According to MACE-MPA-0 (machine-learned potential), Mg2Hg2ZnS5 (R3m) (-2.25% biaxial strain parallel to (11-20), zero out-of-plane strain) (remark: without LO-TO splitting) has a highest Γ-point phonon frequency of 375 1/cm.

At the DFT (r2SCAN) level, TaGe2 (tantalum digermanide) (Fddd) (remark: without LO-TO splitting) shows a highest Γ-point phonon frequency of 274 1/cm.

At the DFT (PBEsol) level, Ba2ZnO3 (C2/c) (remark: without LO-TO splitting) shows a highest Γ-point phonon frequency of 595 1/cm.

At the hybrid DFT (HSE06) level, Tl2HgSiSe4 (I-42m) (biaxially strained by +1.5% in the (100) plane) (remark: without LO-TO splitting) shows a highest Γ-point phonon frequency of 408 1/cm.

According to DFT (r2SCAN), NbTaMo4 (Cmmm) (remark: without LO-TO splitting) has a highest Γ-point phonon frequency of 275 1/cm.

According to DFT (r2SCAN), AuGeAs2 (C2/m) (+1.5% biaxial strain in the (010) plane, other dimensions held) (remark: without LO-TO splitting) has a highest Γ-point phonon frequency of 255 1/cm.

According to DFT (PBEsol), Sc3Pd2Ni (P4/mmm) (-3% [110] uniaxial strain) (remark: without LO-TO splitting) has a highest Γ-point phonon frequency of 245 1/cm.

At the r2SCAN+D3(BJ) level, Zn2SiGeSe6 (R3) (-1.5% [0001] uniaxial strain) (remark: without LO-TO splitting) shows a highest Γ-point phonon frequency of 360 1/cm.